Calculated properties

r²SCAN predicts that nickel incorporated on the zinc sublattice (next to 4 Ir and 4 Zn) in TaIrZn2 intermetallic [F-43m, No. 216] (1 in 16) (remark: doubtful: the moment doesn't fit the electron count, so bands are partly filled on this k-mesh) has a calculated energy gap between occupied and unoccupied states of 0.000 eV.
LDA predicts that a neutral S vacancy in Pb2SSe [P4/mmm] (32-atom cell) has a calculated energy gap between occupied and unoccupied states of 0.000 eV.
DD-r2SCANH predicts that phosphorus incorporated on the molybdenum sublattice (4-fold site) in beta′-MoO3 (1 in 8) has a calculated energy gap between occupied and unoccupied states of 2.474 eV, a total spin magnetic moment of the cell of 1 μ_B and a largest on-site spin moment of 0.595 μ_B.
HSE03 predicts that a neutral tellurium-on-iodine antisite defect in a sheet of CoTeI (36-atom cell) has a calculated energy gap between occupied and unoccupied states of 0.000 eV, a total spin magnetic moment of the cell of 3.067 μ_B and a largest on-site spin moment of 0.906 μ_B.
DD-r2SCANH gives carbon incorporated on the nitrogen sublattice (site 1 of 2) in Al4N3P [Cmc21, No. 36] (1 in 18) a calculated energy gap between occupied and unoccupied states of 1.615 eV, a total spin magnetic moment of the cell of 1 μ_B and a largest on-site spin moment of 0.404 μ_B.
DSH gives a neutral O vacancy (site 3 of 4) in CdTiO3 [Pmc21] (40-atom cell) a calculated energy gap between occupied and unoccupied states of 2.088 eV.
r2SCAN0 predicts that a neutral indium vacancy (site 1 of 4) in ordered In0.8Al0.2P0.4As0.6 [Cm, No. 8] (30-atom cell) (remark: doubtful: the moment doesn't fit the electron count, so bands are partly filled on this k-mesh) has a calculated energy gap between occupied and unoccupied states of 0.000 eV, a total spin magnetic moment of the cell of 2 μ_B and a largest on-site spin moment of 0.351 μ_B.
HSE gives a neutral As vacancy (next to 1 B and 3 Ga) in GaBAs2 [P3m1] (36-atom cell) (remark: doubtful: the moment doesn't fit the electron count, so bands are partly filled on this k-mesh) a calculated energy gap between occupied and unoccupied states of 0.000 eV, a total spin magnetic moment of the cell of 0.749 μ_B and a largest on-site spin moment of 0.246 μ_B.
r²SCAN gives aluminum incorporated on the germanium sublattice in ordered Sn0.125Ge0.125Si0.75 [P3m1, No. 156] (1 in 4) a calculated energy gap between occupied and unoccupied states of 0.000 eV.
optB88-vdW gives neutral interstitial antimony in KCdSbCl6 [P312, No. 149] (27-atom cell) a calculated energy gap between occupied and unoccupied states of 0.605 eV.
r2SCAN-L predicts that ordered Ga0.75Al0.25As0.5Sb0.5 [P1, No. 1] has a calculated energy gap between occupied and unoccupied states of 0.021 eV.
r2SCAN+D3(BJ)-ATM predicts that a neutral antimony vacancy (site 4 of 5) in In7P2Sb5 [P1, No. 1] (28-atom cell) has a calculated energy gap between occupied and unoccupied states of 0.000 eV.
LDA gives MgBi2O6 [P42/mnm] (remark: doubtful: the k-points may have missed a band edge, or a crossing of bands) a calculated energy gap between occupied and unoccupied states of 0.043 eV.
HSEsol gives OsTlO3 [R-3] (remark: doubtful: the cells may be in different spin or electronic states, so their differences needn't come from the stated change) a calculated energy gap between occupied and unoccupied states of 0.289 eV.
HSE gives a neutral phosphorus vacancy in VPO4F [P-1, No. 2] (28-atom cell) a calculated energy gap between occupied and unoccupied states of 1.480 eV, a total spin magnetic moment of the cell of 1 μ_B and a largest on-site spin moment of 0.461 μ_B.
rev-vdW-DF2 predicts that a neutral phosphorus vacancy (site 4 of 4) in ordered Ga1.5Al0.5NP [P1, No. 1] (32-atom cell) has a calculated energy gap between occupied and unoccupied states of 0.000 eV.
LDA gives ordered Hg0.5Zn0.5S0.75Te0.25 [Pm, No. 6] a calculated energy gap between occupied and unoccupied states of 0.000 eV.
r²SCAN gives a neutral arsenic vacancy (site 3 of 6) in Ga5BAs6 [Cm, No. 8] (72-atom cell) a calculated energy gap between occupied and unoccupied states of 0.000 eV.
MS-PBEl gives indium incorporated on the zinc sublattice (site 2 of 2) in ordered Mg0.25Hg0.25Zn0.5Te [R3m, No. 160] (1 in 8) a calculated energy gap between occupied and unoccupied states of 0.000 eV.
HSE predicts that sulfur incorporated on the tellurium sublattice (3-fold site) in AgInZrTe3 (silver indium zirconium telluride) [P-1, No. 2] (1 in 18) has a calculated energy gap between occupied and unoccupied states of 0.138 eV.
LDA predicts that CoZnSnO4 (cobalt zinc tin oxide) [Imma, No. 74] has a calculated energy gap between occupied and unoccupied states of 0.000 eV.
HSE predicts that indium incorporated on the silicon sublattice in SiP2O7 [P21/c, No. 14] (1 in 4) (remark: doubtful: the k-points may have missed a band edge, or a crossing of bands) has a calculated energy gap between occupied and unoccupied states of 0.101 eV.
HSE gives a neutral nitrogen vacancy (site 3 of 3) in Ga4N3As [Pm, No. 6] (32-atom cell) a calculated energy gap between occupied and unoccupied states of 0.000 eV.
DD-PBE0 predicts that N substituting for O (site 1 of 3) in SiO2 [I41/amd] (6.25% N) has a calculated energy gap between occupied and unoccupied states of 6.953 eV, a total spin magnetic moment of the cell of 1 μ_B and a largest on-site spin moment of 0.636 μ_B.
HSE predicts that antimony incorporated on the tungsten sublattice in ordered W0.5Mo0.5SeTe [P-3m1, No. 164] (1 in 6) has a calculated energy gap between occupied and unoccupied states of 0.000 eV.
r2SCAN+rVV10 gives strontium incorporated on the titanium sublattice in TiS2 (titanium sulfide) [I41/amd, No. 141] (1 in 8) (remark: doubtful: the moment doesn't fit the electron count, so bands are partly filled on this k-mesh) a calculated energy gap between occupied and unoccupied states of 0.000 eV.
HSE predicts that As substituting for Si (site 8 of 10) in SnSi5 [P1] (1 in 30) has a calculated energy gap between occupied and unoccupied states of 0.000 eV.
optB88-vdW gives ordered InP0.75Sb0.25 [Pmm2, No. 25] a calculated energy gap between occupied and unoccupied states of 0.000 eV.
r²SCAN predicts that In3N2As [P3m1, No. 156] has a calculated energy gap between occupied and unoccupied states of 0.000 eV.
DD-RSH-CAM gives mercury incorporated on the indium sublattice (site 1 of 4) in In4GaAl2N7 (indium gallium aluminum nitride) [Cm, No. 8] (1 in 8) a calculated energy gap between occupied and unoccupied states of 0.000 eV.
HSE predicts that silicon incorporated on the phosphorus sublattice in MgCuP (magnesium copper phosphide) [P4/nmm, No. 129] (25% Si) has a calculated energy gap between occupied and unoccupied states of 0.000 eV.
HSE gives manganese incorporated on the niobium sublattice in Nb3Al2C (niobium aluminum carbide) [P4132, No. 213] (1 in 12) (remark: doubtful: the moment doesn't fit the electron count, so bands are partly filled on this k-mesh) a calculated energy gap between occupied and unoccupied states of 0.000 eV, a total spin magnetic moment of the cell of 3 μ_B and a largest on-site spin moment of 3.731 μ_B.